When an adsorbed layer of atomic hydrogen on NiSi(010) (Ni/Si-terminated, cell axes b < a < c) (simulation cell of 1.16 nm² in the surface plane) is calculated with r2SCAN+rVV10//rev-vdW-DF2 (remark: not checked against measurements), the average formation energy per adsorbed species at 0.9 per square nanometre, relative to H₂ in the gas phase is -0.61 eV, the average formation energy per adsorbed species at 3.5 per square nanometre, relative to H₂ in the gas phase is -0.62 eV, the average formation energy per adsorbed species at 6.9 per square nanometre, relative to H₂ in the gas phase is -0.61 eV, the average formation energy per adsorbed species at 10.4 per square nanometre, relative to H₂ in the gas phase is -0.49 eV, the average formation energy per adsorbed species at 13.9 per square nanometre, relative to H₂ in the gas phase is -0.39 eV and the average formation energy per adsorbed species at 17.3 per square nanometre, relative to H₂ in the gas phase is -0.26 eV.
We ran optB88-vdW//rev-vdW-DF2 on SiH₃ on CoSi(100) with mixed Co/Si termination (simulation cell of 1.17 nm² in the surface plane) (remark: not checked against measurements) and found that its E_form per adsorbate (mean, 6.8 nm⁻², reference states SiH₄(g), H₂(g)) is -0.73 eV and its E_form per adsorbate (mean, 8.5 nm⁻², reference states SiH₄(g), H₂(g)) is -0.40 eV.
We ran RPBE//rev-vdW-DF2 on SiH₃-covered Mo(111) (simulation cell of 1.2 nm² in the surface plane) and found that its E_form per adsorbate (mean, 0.8 nm⁻², reference states SiH₄(g), H₂(g)) is -2.06 eV, its E_form per adsorbate (mean, 5.0 nm⁻², reference states SiH₄(g), H₂(g)) is -2.32 eV and its E_form per adsorbate (mean, 5.8 nm⁻², reference states SiH₄(g), H₂(g)) is -2.34 eV.
We ran r2SCAN+rVV10//rev-vdW-DF2 on an adlayer of OH on Si-terminated IrSi(011) (axes b < a < c) (1.57 nm² cell) (remark: not checked against measurements; the surface itself rearranges; at best metastable in rev-vdW-DF2; may be far too high, as forms that rebuild the surface were set aside; the thin slab's top layer has slid) and found that its E_form per adsorbate (mean, 15.9 nm⁻², reference states H₂O(g), H₂(g)) is -0.59 eV.
We ran RPBE//rev-vdW-DF2 on a layer of O adatoms on ScSi(010) with Sc/Si termination (c < a < b setting) (simulation cell of 1.16 nm² in the surface plane) (remark: not checked against measurements; the surface itself rearranges; at best metastable in rev-vdW-DF2; the program warned about an electronic state; may be far too high, as forms that rebuild the surface were set aside) and found that its average formation energy per adsorbed species at 16.3 per square nanometre, relative to O₂ in the gas phase is -3.56 eV.
When adsorbed layer of P atoms on Rh(211) (simulation cell of 1.07 nm² in the surface plane) is calculated with optB88-vdW//rev-vdW-DF2 (remark: the surface itself rearranges), the E_form per adsorbate (mean, 16.9 nm⁻², reference states PH₃(g), H₂(g)) is -1.13 eV.
When C₂H₅ on RhAl(110) with mixed Al/Rh termination (simulation cell of 1.01 nm² in the surface plane) is calculated with rev-vdW-DF2 (remark: not checked against measurements; at best metastable in rev-vdW-DF2; a forced packing, past saturation), the E_form per adsorbate (mean, 11.9 nm⁻², reference states CH₄(g), H₂(g)) is 3.10 eV.
When adsorbed layer of Cl atoms on W(110) (simulation cell of 1.14 nm² in the surface plane) is calculated with RPBE//rev-vdW-DF2, the average formation energy per adsorbed species at 12.3 per square nanometre, relative to Cl₂ in the gas phase is -1.50 eV and the average formation energy per adsorbed species at 14.1 per square nanometre, relative to Cl₂ in the gas phase is -1.05 eV.
When F-covered TiN(100) surface with N/Ti termination (atomic F adlayer) (simulation cell of 1.07 nm² in the surface plane) is calculated with optB88-vdW//rev-vdW-DF2 (remark: not checked against measurements; the surface itself rearranges), the average formation energy per adsorbed species at 14.9 per square nanometre, relative to F₂ in the gas phase is -3.62 eV.
When NH₂ overlayer on tetragonal MoSi₂(112) with Si termination (simulation cell of 1.24 nm² in the surface plane) is calculated with r2SCAN+rVV10//rev-vdW-DF2 (remark: not checked against measurements; the surface itself rearranges; at best metastable in rev-vdW-DF2), the E_form per adsorbate (mean, 16.9 nm⁻², reference states NH₃(g), H₂(g)) is -0.15 eV and the E_form per adsorbate (mean, 17.7 nm⁻², reference states NH₃(g), H₂(g)) is -0.04 eV.
When BH-covered Pt(111) (simulation cell of 1.29 nm² in the surface plane) is calculated with RPBE//rev-vdW-DF2 (remark: the surface itself rearranges; at best metastable in rev-vdW-DF2), the E_form per adsorbate (mean, 21.8 nm⁻², reference states BH₃(g), H₂(g)) is -0.83 eV and the E_form per adsorbate (mean, 22.5 nm⁻², reference states BH₃(g), H₂(g)) is -0.80 eV.
When an adlayer of acac on Si-terminated NiSi2(111) (1.15 nm² cell, acac: acetylacetonate) is calculated with rev-vdW-DF2 (remark: not checked against measurements; the surface itself rearranges; a forced packing, past saturation), the ΔEf per adsorbate at θ = 6.1 nm⁻² (ref. CH₄(g), H₂O(g), H₂(g)) is 5.31 eV.
When an adlayer of RuCp on Ru(10-15) (simulation cell of 1.69 nm² in the surface plane) is calculated with RPBE//rev-vdW-DF2 (remark: not checked against measurements), the average formation energy per adsorbate with respect to solid Ru, CH₄ gas and H₂ gas, 4.1 adsorbates/nm² is 6.56 eV.
When Al* on Al/Ir-terminated IrAl(110) (simulation cell of 1.02 nm² in the surface plane) is calculated with r2SCAN+rVV10//rev-vdW-DF2 (remark: not checked against measurements; lies above a mixture of thinner and denser layers in rev-vdW-DF2), the average formation energy per adsorbate at a coverage of 5.9 nm⁻², relative to bulk Al is -0.61 eV and the average formation energy per adsorbate at a coverage of 7.8 nm⁻², relative to bulk Al is -0.55 eV.
We ran RPBE//rev-vdW-DF2 on I/Mo₃Si(110) adlayer system with atomic I on the Si termination (simulation cell of 1.35 nm² in the surface plane) (remark: not checked against measurements) and found that its average formation energy per adsorbed species at 7.4 per square nanometre, relative to I2 in the gas phase is -0.70 eV.
We ran optB88-vdW//rev-vdW-DF2 on an adlayer of SiF on the Si-terminated (111) surface of C54 TiSi₂ (simulation cell of 1.36 nm² in the surface plane) (remark: not checked against measurements; the surface itself rearranges) and found that its ΔEf per adsorbate at θ = 11.7 nm⁻² (ref. HF(g), SiH₄(g), H₂(g)) is -1.21 eV.
We ran r2SCAN+rVV10//rev-vdW-DF2 on an adlayer of atomic Cl on Si-terminated Mo5Si3(110) (1.01 nm² cell) (remark: not checked against measurements; the surface itself rearranges) and found that its average formation energy per adsorbed species at 14.9 per square nanometre, relative to Cl₂ in the gas phase is -1.18 eV.
We ran rev-vdW-DF2 on an adlayer of (CH3)3CN on Al-terminated Al3Ta(110) (1.86 nm² cell) (remark: not checked against measurements; the surface itself rearranges; at best metastable in rev-vdW-DF2; may be far too high, as forms that rebuild the surface were set aside) and found that its ΔEf per adsorbate at θ = 5.4 nm⁻² (ref. CH₄(g), NH₃(g), H₂(g)) is 3.93 eV.
When N/Al₃Ti(110) adlayer system with atomic N on the Al termination (simulation cell of 1.4 nm² in the surface plane) is calculated with r2SCAN+rVV10//rev-vdW-DF2 (remark: not checked against measurements; the surface itself rearranges; may be far too high, as forms that rebuild the surface were set aside), the average formation energy per adsorbed species at 12.9 per square nanometre, relative to N₂ in the gas phase is -1.72 eV and the average formation energy per adsorbed species at 15.0 per square nanometre, relative to N₂ in the gas phase is -1.66 eV.
We ran RPBE//rev-vdW-DF2 on an adlayer of Me-amd on Al-terminated RuAl(100) (1.61 nm² cell, Me-amd: N,N'-dimethylacetamidinate) (remark: not checked against measurements; at best metastable in rev-vdW-DF2; a forced packing, past saturation) and found that its ΔEf per adsorbate at θ = 5.0 nm⁻² (ref. CH₄(g), NH₃(g), H₂(g)) is 6.21 eV.
When an adlayer of SiF on Ir(211) (1.09 nm² cell) is calculated with optB88-vdW//rev-vdW-DF2, the ΔEf per adsorbate at θ = 11.0 nm⁻² (ref. HF(g), SiH₄(g), H₂(g)) is -2.86 eV.
When F-covered CoSi₂(110) surface with Co/Si termination (atomic F adlayer) (simulation cell of 1.21 nm² in the surface plane) is calculated with RPBE//rev-vdW-DF2 (remark: not checked against measurements), the average formation energy per adsorbed species at 0.8 per square nanometre, relative to F₂ in the gas phase is -3.62 eV and the average formation energy per adsorbed species at 2.5 per square nanometre, relative to F₂ in the gas phase is -3.66 eV.
We ran r2SCAN+rVV10//rev-vdW-DF2 on H-adsorbed RhSi(011) (MnP-type, Si-terminated, axes b < a < c) (simulation cell of 1.58 nm² in the surface plane) (remark: not checked against measurements; lies above a mixture of thinner and denser layers in rev-vdW-DF2) and found that its average formation energy per adsorbed species at 2.5 per square nanometre, relative to H₂ in the gas phase is -0.36 eV and its average formation energy per adsorbed species at 5.1 per square nanometre, relative to H₂ in the gas phase is -0.37 eV.
We ran r2SCAN+rVV10//rev-vdW-DF2 on an adlayer of acac on Si-terminated PtSi(011) (axes b < a < c) (1.58 nm² cell, acac: acetylacetonate) (remark: not checked against measurements; the program warned about an electronic state) and found that its ΔEf per adsorbate at θ = 2.5 nm⁻² (ref. CH₄(g), H₂O(g), H₂(g)) is 3.72 eV.
We ran RPBE//rev-vdW-DF2 on CH₃O(ads) on δ-Ni₂Si(100), Ni termination, axes chosen so that b < a < c (simulation cell of 1.05 nm² in the surface plane) (remark: not checked against measurements) and found that its ΔEf per adsorbate at θ = 1.0 nm⁻² (ref. CH₄(g), H₂O(g), H₂(g)) is 1.06 eV, its ΔEf per adsorbate at θ = 2.9 nm⁻² (ref. CH₄(g), H₂O(g), H₂(g)) is 1.09 eV, its ΔEf per adsorbate at θ = 3.8 nm⁻² (ref. CH₄(g), H₂O(g), H₂(g)) is 1.16 eV, its ΔEf per adsorbate at θ = 5.7 nm⁻² (ref. CH₄(g), H₂O(g), H₂(g)) is 1.30 eV, its ΔEf per adsorbate at θ = 7.6 nm⁻² (ref. CH₄(g), H₂O(g), H₂(g)) is 1.40 eV and its ΔEf per adsorbate at θ = 10.5 nm⁻² (ref. CH₄(g), H₂O(g), H₂(g)) is 1.94 eV.
When an adlayer of CH on Si-terminated NbSi2(10-12) (1.53 nm² cell) is calculated with rev-vdW-DF2 (remark: not checked against measurements), the E_form per adsorbate (mean, 0.7 nm⁻², reference states CH₄(g), H₂(g)) is 0.73 eV, the E_form per adsorbate (mean, 2.0 nm⁻², reference states CH₄(g), H₂(g)) is 0.76 eV, the E_form per adsorbate (mean, 3.9 nm⁻², reference states CH₄(g), H₂(g)) is 0.95 eV and the E_form per adsorbate (mean, 5.9 nm⁻², reference states CH₄(g), H₂(g)) is 1.05 eV.
We ran optB88-vdW//rev-vdW-DF2 on an adlayer of C2H5 on Al-terminated θ-CuAl2(001) (1.46 nm² cell) (remark: not checked against measurements; the surface itself rearranges) and found that its E_form per adsorbate (mean, 4.1 nm⁻², reference states CH₄(g), H₂(g)) is 0.73 eV, its E_form per adsorbate (mean, 4.8 nm⁻², reference states CH₄(g), H₂(g)) is 0.74 eV, its E_form per adsorbate (mean, 5.5 nm⁻², reference states CH₄(g), H₂(g)) is 0.79 eV, its E_form per adsorbate (mean, 6.2 nm⁻², reference states CH₄(g), H₂(g)) is 0.87 eV, its E_form per adsorbate (mean, 8.2 nm⁻², reference states CH₄(g), H₂(g)) is 1.16 eV and its E_form per adsorbate (mean, 8.9 nm⁻², reference states CH₄(g), H₂(g)) is 1.35 eV.
We ran rev-vdW-DF2 on the SiH/ZrSi₂(021) adlayer (Si-terminated substrate, axes c < a < b) (simulation cell of 0.92 nm² in the surface plane) (remark: not checked against measurements; lies above a mixture of thinner and denser layers in rev-vdW-DF2) and found that its E_form per adsorbate (mean, 4.4 nm⁻², reference states SiH₄(g), H₂(g)) is -0.53 eV.
When an adlayer of TiCp on Al-terminated γ-TiAl(110) (simulation cell of 1.37 nm² in the surface plane) is calculated with r2SCAN+rVV10//rev-vdW-DF2 (remark: not checked against measurements; the energy of spin polarization is rev-vdW-DF2's; the program warned about an electronic state; the slab's lower magnetic state isn't used), the average formation energy per adsorbate with respect to solid Ti, CH₄ gas and H₂ gas, 1.5 adsorbates/nm² is 4.33 eV.
We ran RPBE//rev-vdW-DF2 on an adlayer of CH3O on N-terminated ε-TaN(10-11) (1.12 nm² cell) (remark: not checked against measurements; the surface itself rearranges; a forced packing, past saturation) and found that its ΔEf per adsorbate at θ = 11.6 nm⁻² (ref. CH₄(g), H₂O(g), H₂(g)) is 1.08 eV and its ΔEf per adsorbate at θ = 12.5 nm⁻² (ref. CH₄(g), H₂O(g), H₂(g)) is 1.40 eV.
We ran RPBE//rev-vdW-DF2 on an adlayer of Cp on Si-terminated TiSi(210) (axes b < c < a) (simulation cell of 0.97 nm² in the surface plane) (remark: not checked against measurements; the surface itself rearranges) and found that its E_form per adsorbate (mean, 2.1 nm⁻², reference states CH₄(g), H₂(g)) is 6.28 eV, its E_form per adsorbate (mean, 3.1 nm⁻², reference states CH₄(g), H₂(g)) is 6.67 eV and its E_form per adsorbate (mean, 4.1 nm⁻², reference states CH₄(g), H₂(g)) is 6.93 eV.
When C-covered HfN(100) surface with Hf/N termination (atomic C adlayer) (simulation cell of 1.03 nm² in the surface plane) is calculated with r2SCAN+rVV10//rev-vdW-DF2 (remark: not checked against measurements; the surface itself rearranges; the program warned about an electronic state), the E_form per adsorbate (mean, 7.8 nm⁻², reference states CH₄(g), H₂(g)) is 2.91 eV and the E_form per adsorbate (mean, 9.7 nm⁻², reference states CH₄(g), H₂(g)) is 3.14 eV.